Computed values

compound  symmetry  theory  V/N [Å³ per atom]
YGeBr2Cl3  P21/m  r²SCAN+D4  29